monoclinic BaLuLiTe₃ (P2₁/m) | PBEsol | cell volume per atom: 31.7 Å³/atom